DFT results

[PBEsol ΔSCF on r²SCAN+rVV10 geometries] pristine Mo(110), surface Mo atom (bonded to 10 Mo, and to N of the adsorbate; 0.1 Å above the adsorbate-free surface's top heavy atom; one of 3 alike) beside the adsorbed product of the step NH2* → NH* + H* (earlier: NH2 is adsorbed alone), 0.89 nm⁻² coverage (remark: the product may have lower forms): Mo 3d5/2 XPS peak position on a Fermi-referenced binding-energy scale calibrated with one measured line = 227.88 eV, Mo 3d5/2 binding energy shift relative to the substrate peak = -0.02 eV